First-principles data

crystal, symmetry, theory, electron work function [eV]
La₃MgO(110), No. 221, r²SCAN+rVV10, 2.8